Simulation summary

Crystal & Case & Method & Remark & Result \\
\hline
CC(O)CC(CF$_3$)O on Al-terminated θ-CuAl$_2$(001) & - & rev-vdW-DF2 & the surface itself rearranges & smallest bond length between C of the adsorbate and Al of the surface 1.96 Å; smallest bond length between O of the adsorbate and Al of the surface 1.81 Å; maximum C-C bond length within the adsorbate 1.52 Å; d$_{max}$(C-O) within the adsorbate 1.35 Å; d$_{max}$(C-F) within the adsorbate 1.37 Å \\
chain-C6 adsorbed on Al-terminated Al3Ta(110) & chain-C6: a chain of bare carbon atoms & rev-vdW-DF2 & - & smallest bond length between C of the adsorbate and Al of the surface 1.95 Å; smallest bond length between C of the adsorbate and Ta of the surface 2.43 Å; maximum C-C bond length within the adsorbate 1.41 Å \\
CH$_3$C(C)CH$_2$ on Al-terminated RuAl(100) & - & rev-vdW-DF2 & - & smallest bond length between C of the adsorbate and Al of the surface 1.93 Å; smallest bond length between C of the adsorbate and Ru of the surface 2.27 Å; maximum C-C bond length within the adsorbate 1.51 Å; d$_{max}$(C-H) within the adsorbate 1.11 Å \\
CH$_3$CHCH$_3$ adsorbed on Al-terminated γ-TiAl(110) & - & rev-vdW-DF2 & - & smallest bond length between C of the adsorbate and Al of the surface 2.04 Å; C–C bond length in the adsorbate 1.53 Å \\
CH$_2$(ads) on bare α-phase Al$_2$O$_3$(0001) & adsorbed as the whole molecule, 0.73 per square nanometre & r2SCAN+rVV10 & - & shortest C_ads–Al_surf bond distance 1.92 Å; shortest C_ads–O_surf bond distance 1.55 Å; largest-magnitude change in C-H bond length on adsorption (signed) 0.010 Å \\
CH3CH2CH2CH2 adsorbed on Al/Ni-terminated NiAl(110) & - & rev-vdW-DF2 & - & smallest bond length between C of the adsorbate and Al of the surface 2.10 Å; maximum C-C bond length within the adsorbate 1.54 Å \\
CH_ad on the Al$_3$Sc(111) facet terminated by both Al and Sc and already bearing N adatoms at an areal density of 13.8 nm⁻² & slab area 1.16 × 10⁻¹⁴ cm² per cell & rev-vdW-DF2 & the surface itself rearranges; the layer rearranges into a higher form than its reference, and a lower one may exist; an adsorbed state may be short-lived; the layer has a lower arrangement that the search missed; the layer is metastable & smallest bond length between C of the adsorbate and Al of the surface 1.92 Å; smallest bond length between C of the adsorbate and Sc of the surface 2.25 Å; internal C-H bond length of the adsorbate 1.10 Å \\
CF$_2$ adsorbed on the clean Al(111) surface & adsorbed as the whole molecule, 0.91 per square nanometre & r2SCAN+rVV10 & at best metastable, as a reacted form is lower in r2SCAN+rVV10 & shortest C_ads–Al_surf bond distance 2.08 Å; largest-magnitude change in C-F bond length on adsorption (signed) 0.086 Å \\
trimethylaluminum (TMA) adsorbed on clean AlN(10$\bar{1}$0) & adsorbed as the whole molecule, 1.08 per square nanometre & r2SCAN+rVV10 & at best metastable, as a reacted form is lower in r2SCAN+rVV10 & shortest C_ads–Al_surf bond distance 2.06 Å; shortest Al_ads–N_surf bond distance 1.89 Å; largest-magnitude change in Al-C bond length on adsorption (signed) 0.350 Å; largest-magnitude change in C-H bond length on adsorption (signed) 0.012 Å \\
C2H2 adsorbed on Al-terminated Al3Ti(110) & - & rev-vdW-DF2 & - & smallest bond length between C of the adsorbate and Al of the surface 2.03 Å; smallest bond length between C of the adsorbate and Ti of the surface 2.19 Å; internal C-H bond length of the adsorbate 1.10 Å; C–C bond length in the adsorbate 1.48 Å \\